DFT results

AsPdSb (P2_13, no. 198) was studied in r2SCAN meta-GGA, where its formation enthalpy equals -0.33 eV atom⁻¹.
NaOSr2 (Cmme, no. 67) was studied in r2SCAN meta-GGA, where its magnetic moment per atom equals 0.00 μ_B/atom.
Within r2SCAN meta-GGA, β-lutetium disilicate is found to have a bulk modulus B0 of 160 GPa.
Within r2SCAN+rVV10, interstitial N in SrZnBi2 (I4/mmm) is found to have a binding energy (BE) of one additional N atom of -1.08 eV, a ΔV on adding one N atom of 23.0 Å^3 and a change in total magnetic moment of the cell on adding one N atom of 0.00 Bohr magnetons.
Within r2SCAN+rVV10, N at an interstitial site (N_{i}) in SbSc3Te3 (I4_132, no. 214) is found to have a binding energy (BE) of one additional N atom of -0.12 eV, a ΔV on adding one N atom of 18.8 Å^3 and a change in total magnetic moment of the cell on adding one N atom of 0.00 Bohr magnetons.
Within DFT-LDA, Fe2Hf3Si3 (Cmcm, no. 63) is found to have a formation enthalpy of -0.83 eV atom⁻¹.
Within r2SCAN meta-GGA, the (113) surface plane of AlPt6Sn (P4/mmm, no. 123) is found to have a work function Φ of 5.01 eV.
Within r2SCAN meta-GGA, the (101) surface of FeNiPt2 (P4/mmm) is found to have a work function Φ of 4.79 eV.
The (100) surface plane of InNTi4 (Cmcm, no. 63) was studied in r2SCAN meta-GGA, where its E_surf equals 1.64 J m⁻².
Ge4MnO12Tm2 (Cmme, no. 67) was studied in r2SCAN+U, where its mean atomic volume equals 12.6 Å3/atom.
The (110) surface plane of orthorhombic calcium metagermanate perovskite was studied in r2SCAN meta-GGA, where its E_surf equals 1.23 J m⁻².
NaRhTe2 (P-3m1, no. 164) was studied in r2SCAN+rVV10, where its density equals 6.40 g/cm³, its decomposition energy ΔEd (compound minus competing phases) equals 10 meV/atom and its cohesive energy per atom equals 3.68 eV atom⁻¹.